{"formula": "monoclinic O2Zr", "case": "Rh atom occupying a Zr lattice site (RhZr), charge -2, spin 1/2, about C1 symmetry, nucleus: O with 2 Zr at 1.98 to 2.00 Å and 1 Rh at 2.19 Å, 2.19 Å from the atom with the most spin", "xc": "HSE06", "remark": "this charge is never the stable one", "principal ¹⁷O hyperfine value (smallest in size) [MHz]": -44.0, "principal ¹⁷O hyperfine value (middle in size) [MHz]": -44.8, "principal ¹⁷O hyperfine value (largest in size) [MHz]": -87.7, "core-polarization part of the isotropic ¹⁷O hyperfine coupling [MHz]": 11.4}
{"formula": "baddeleyite-type HfO2", "case": "W–Ba complex (WHf–BaHf), charge -2, spin 1, about C1 symmetry, nucleus: O with 2 Hf at 2.05 to 2.07 Å and 1 W at 2.08 Å, 2.08 Å from the atom with the most spin", "xc": "HSE06", "principal ¹⁷O hyperfine value (smallest in size) [MHz]": -1.56, "principal ¹⁷O hyperfine value (middle in size) [MHz]": 2.64, "principal ¹⁷O hyperfine value (largest in size) [MHz]": 7.26, "core-polarization part of the isotropic ¹⁷O hyperfine coupling [MHz]": 1.64}
{"formula": "α-Al2O3", "sg": "R-3c", "case": "Si–La complex (SiAl–LaAl), charge 0, spin 1/2, about C1 symmetry, nucleus: O with 3 Al at 1.81 to 2.01 Å, 2.35 Å from the atom with the most spin", "xc": "HSE06", "remark": "this charge is never the stable one", "principal ¹⁷O hyperfine value (smallest in size) [MHz]": -89.8, "principal ¹⁷O hyperfine value (middle in size) [MHz]": -90.0, "principal ¹⁷O hyperfine value (largest in size) [MHz]": -128, "core-polarization part of the isotropic ¹⁷O hyperfine coupling [MHz]": 8.82}
{"formula": "HfO4Zr", "sg": "Pc", "case": "Ta–Ga complex (TaHf–GaHf), polar orthorhombic phase, Hf and Zr in alternate (001) planes, charge -1, spin 1/2, about C1 symmetry, nucleus: O with 1 Ta at 2.11 Å, 2 Zr at 2.13 to 2.26 Å and 1 Hf at 2.27 Å, 2.11 Å from the atom with the most spin", "xc": "HSE06", "principal ¹⁷O hyperfine value (smallest in size) [MHz]": 4.48, "principal ¹⁷O hyperfine value (middle in size) [MHz]": 5.43, "principal ¹⁷O hyperfine value (largest in size) [MHz]": -5.50, "core-polarization part of the isotropic ¹⁷O hyperfine coupling [MHz]": 1.20}